First-principles data

According to r²SCAN-D4//ωB97X-D3(BJ), the formation of the ZrI2⁺/I⁻ ion pair in electron collisions with free ZrI3 molecules (remark: not checked against measurements) has a thermochemical reaction threshold ΔE(0 K) of 7.70 eV.
According to B2GP-PLYP-D3(BJ)//ωB97X-D3(BJ), dissociative ionization of gaseous Mo(CO)3(PH3) to Mo(CO)3⁺ + PH3 + 2e⁻ by electron impact (remark: not checked against measurements) has a thermochemical reaction threshold ΔE(0 K) of 9.69 eV.
At the r²SCAN-D4//ωB97X-D3(BJ) level, the gas-phase dissociative electron attachment e⁻ + Cu(OMe)2 → Cu(OMe)⁻ + OCH3 (remark: not checked against measurements; the double hybrid and the other functionals disagree) shows a thermochemical reaction threshold ΔE(0 K) of 1.78 eV.
According to r²SCAN-D4//ωB97X-D3(BJ), the formation of the RuF(CO)4⁺/F⁻ ion pair in electron collisions with free RuF2(CO)4 molecules (remark: not checked against measurements) has a thermochemical reaction threshold ΔE(0 K) of 8.41 eV.